DFT results

BEEF-vdW gives Al₃RhPt₂ (P4/mmm, #123) (remark: without LO-TO splitting) a maximum zone-center phonon frequency (no LO-TO splitting) of 332 1/cm. DFT (PBEsol) gives CaNiN (P4/mmm) a N(E) within ~0.2 eV of E_F of 0.494 states/eV per atom and a mean Fermi speed of 4.578 10⁵ m/s. HSE06 hybrid DFT predicts that In₄Ag₅Ni (C2/m, #12) has an atomic volume of 20.9 A^3/atom. HSE06 hybrid DFT gives Si6C5Sn (P3m1) a computed VBM–CBM gap of 0.00 eV. DFT-LDA gives Sc₂MgSiO₆ (R3̄, #148) a CBM effective mass of 1.66 m_0. rev-vdW-DF2 predicts that Ni₅Nb (F4̄3m, #216) (pressure: 6 GPa) has a N(E) within ~0.2 eV of E_F of 0.739 states/eV per atom. r2SCAN meta-GGA gives AuPbBi (P3m1) (+1% biaxial strain in the (0001) plane) an atomic volume of 29.8 A^3/atom. DFT (PBEsol) predicts that BiZrBa₂O₆ (P2₁/c, #14) has a ΔE_f of -2.64 eV/atom.